the reaction CH2CHCH(CH2)O* → CH2CHCHCH2* + O* on Ir(100) / RPBE//rev-vdW-DF2 / energy barrier for the surface reaction from the adsorbed initial state: 0.66 eV
reaction Ni(acac)2* → Ni(CH3C(O)CC(CH3)O)(acac)* + H* on Al/Ni-terminated NiAl(110) precovered with 1.2 acac per nm², 1.64 nm² cell, acac: acetylacetonate / RPBE//rev-vdW-DF2 (remark: the barrier may be far too high, as the path may not begin at the reactant's lowest pose; the reactant is unbound in this method, so this means little) / energy barrier for the surface reaction from the adsorbed initial state: 1.42 eV
the reaction COOH* → CO* + OH* on Rh(100) / r2SCAN+rVV10//rev-vdW-DF2 (remark: the same calculation in rev-vdW-DF2 missed its lab check; the saddle is mainly another motion than the bond's breaking) / energy barrier for the surface reaction from the adsorbed initial state: 0.66 eV
reaction AlCpI2* → AlCpI* + I* on Al-terminated Ni2Al3(10-11) / RPBE//rev-vdW-DF2 (remark: an adsorbate's ring lies on the surface, and has nearly left its metal) / energy barrier for the surface reaction from the adsorbed initial state: 0.12 eV
dissociation of adsorbed Al(N(CH3)2)2(EtCp) into Al(N(CH3)2)2* and EtCp* on Al/Ru-terminated RuAl(110) / optB88-vdW//rev-vdW-DF2 (remark: the same calculation in rev-vdW-DF2 missed its lab check; an adsorbate's ring lies on the surface, and has nearly left its metal) / energy barrier for the surface reaction from the adsorbed initial state: 0.80 eV
Si2H6* → 2 SiH3* on Si-precovered Ru(10-15) (5.9 Si/nm²), supercell area of 1.35 nm² / rev-vdW-DF2 (remark: this method missed its lab check on clean surfaces' barriers; an adsorbate has partly split; an adsorbed state may be short-lived; it may split as it lands) / energy barrier for the surface reaction from the adsorbed initial state: 0.22 eV
reaction Si2Cl6* → SiCl2SiCl3* + Cl* on Si-terminated PtSi(011) (axes b < a < c) precovered with 3.8 CH3 per nm², supercell area of 1.58 nm² / RPBE//rev-vdW-DF2 (remark: DFT didn't follow the whole path; the reactant is unbound in this method, so this means little) / energy barrier for the surface reaction from the adsorbed initial state: 0.98 eV
reaction Rh(Cp)* → Rh(cyclo[CCHCHCHCH])* + H* on Si-terminated MnP-type RhSi(011) (axes b < a < c) precovered with 15.2 Si per nm², supercell area of 1.58 nm² / rev-vdW-DF2 (remark: this method missed its lab check on clean surfaces' barriers; the surface itself rearranges) / energy barrier for the surface reaction from the adsorbed initial state: 1.36 eV
the reaction Al(C2H5)3* → Al(C2H5)2* + C2H5* on Al/Sc-terminated Al3Sc(111) precovered with 3.4 N(CH3)2 per nm², 1.16 nm² cell / r2SCAN+rVV10//rev-vdW-DF2 (remark: the same calculation in rev-vdW-DF2 missed its lab check on clean surfaces' barriers; the layer rearranges into a higher form than its reference, and a lower one may exist) / energy barrier for the surface reaction from the adsorbed initial state: 0.68 eV
reaction Mo(CH2CHCH2)Cp(CO)2* → MoCp(CO)2* + CH2CHCH2* on Mo(321) precovered with 10.8 H per nm², supercell area of 1.67 nm² / rev-vdW-DF2 (remark: this method missed its lab check on clean surfaces' barriers; an adsorbate's ring lies on the surface, and has nearly left its metal) / energy barrier for the surface reaction from the adsorbed initial state: 0.67 eV
reaction Al(CH3CH(CH2)CH3)3* → Al(CH3CH(CH2)CH3)2* + CH3CH(CH2)CH3* on Al-terminated θ-CuAl2(001) precovered with 7.1 Cl per nm², supercell area of 1.83 nm² / r2SCAN+rVV10//rev-vdW-DF2 (remark: the same calculation in rev-vdW-DF2 missed its lab check on clean surfaces' barriers; the surface itself rearranges; it may split as it lands; the layer rearranges into a higher form than its reference, and a lower one may exist) / energy barrier for the surface reaction from the adsorbed initial state: 1.14 eV
CH3NN* dissociation to CH2NN* + H* at the (111) surface of platinum / optB88-vdW//rev-vdW-DF2 (remark: the same calculation in rev-vdW-DF2 missed its lab check) / energy barrier for the surface reaction from the adsorbed initial state: 1.18 eV
AlCpCl2* dissociating to AlCpCl* + Cl* on the mixed Al/Ir termination of IrAl(110) / RPBE//rev-vdW-DF2 (remark: an adsorbate's ring lies on the surface, and has nearly left its metal; the saddle has no imaginary mode on a rigid slab) / energy barrier for the surface reaction from the adsorbed initial state: 0.43 eV
reaction TiCpCl3* → TiCpCl2* + Cl* on Al-terminated Al3Ti(110) precovered with 2.9 CH3CH(CH2)CH3 per nm², supercell area of 1.4 nm² / rev-vdW-DF2 (remark: this method missed its lab check on clean surfaces' barriers; the program warned about an electronic state; the layer rearranges into a higher form than its reference, and a lower one may exist; the search may have missed a lower arrangement of the layer) / energy barrier for the surface reaction from the adsorbed initial state: 0.46 eV
reaction AlH3(N(CH3)3)* → AlH3* + N(CH3)3* on Al/Co-terminated CoAl(110) precovered with 3.3 CH2CHCH2 per nm², supercell area of 0.91 nm² / RPBE//rev-vdW-DF2 (remark: only an estimate, as no saddle converged; the top lies below the separated reactants or products) / energy barrier for the surface reaction from the adsorbed initial state: -0.04 eV / ETS relative to the gas-phase reactant: -1.36 eV
surface dissociation step HfH(NH)* + * → Hf(NH)* + H* on Hf/N-terminated HfN(100) / rev-vdW-DF2 (remark: this method missed its lab check) / energy barrier for the surface reaction from the adsorbed initial state: 1.02 eV
reaction Co(cyclo[CCHCHCHCH])* → Co* + cyclo[CCHCHCHCH]* on Co/Si-terminated CoSi2(110) / rev-vdW-DF2 (remark: this method missed its lab check; the saddle has no imaginary mode on a rigid slab) / energy barrier for the surface reaction from the adsorbed initial state: 0.58 eV
reaction Ti(N(CH3)2)3(Cp)* → Ti(N(CH3)2)3* + (Cp)* on Si-terminated C54-TiSi2(111) precovered with 4.4 I per nm², supercell area of 1.82 nm² / optB88-vdW//rev-vdW-DF2 (remark: the same calculation in rev-vdW-DF2 missed its lab check on clean surfaces' barriers; the layer rearranges into a higher form than its reference, and a lower one may exist; only an estimate, as no saddle converged) / energy barrier for the surface reaction from the adsorbed initial state: 1.39 eV / ETS relative to the gas-phase reactant: 0.57 eV